unsupported (010) nanosheet comprising 6 cationic layers of orthorhombic Pca21-Hf0.5Zr0.5O2, polar axis c, Hf and Zr in alternate planes, 2×1 cell, bare, doped with 2 Gd for Hf and 1 O vacancy per 53 Å² cell, dopants in the second cation layer; PBEsol on r²SCAN+rVV10 geometries (remark: not checked against measurements; includes a move of the O vacancy to the surface); dopant formation energy with bixbyite Gd2O3 as source and monoclinic HfO2 as sink -0.123 eV per Gd; vacuum-level offset of the doped film minus that of the undoped film (dopant-side face relative to the opposite face) -0.75 eV